Calculated properties

Crystal	System	Method	Remark	Nuclear quadrupole interaction constant C_Q(¹¹⁵In) [MHz]	Electric-field-gradient (EFG) asymmetry η
amorphous InGaZnO4	In atom (bonded to 5 O and 1 H; to 6 O without the defect; 1.86 Å from the defect) at interstitial H (charge -1; as H on metal; nearest metals Zn at 1.7 Å, In at 1.9 Å, Zn at 2.6 Å, Zn at 3.4 Å and Ga at 3.4 Å)	r2SCAN	such values missed their lab check, which had only other elements; a learned potential made the glass; usually not the lowest form at this charge	199	0.89